First-principles data

Compound	Symmetry	Case	Functional	Result
AlAsCaO	P6_3mc	neutral interstitial Al, 32-atom supercell, elemental reference states	PBEsol	formation energy 4.3 eV
S5Se5Ta2W3	Cm	Te on the Se site (site 1 of 5), on 1 of 15 sublattice sites	optB86b-vdW	density of states within about 0.4 eV of the Fermi level 0.264 states/eV per atom
Au5Cu	P4/mmm	(110) surface, 8.1 Å film	r2SCAN+SOC	work function 5.0 eV
CoGeIrMn	F-43m	-	LDA	density of states within about 0.4 eV of the Fermi level 0.515 states/eV per atom; spin polarisation near the Fermi level 10.25 %; largest spin moment on one atom 3.157 μB